| Compound | System | Functional | Net spin on all the O atoms [electrons] | Net spin on all the W atoms [electrons] | Net spin on all the Zr atoms [electrons] |
|---|---|---|---|---|---|
| monoclinic ZrO₂ | W_Zr, charge +1, spin 1/2, about C1 symmetry | DD-PBE0 on HSE06 geometries | 0.21 | 0.75 | 0.04 |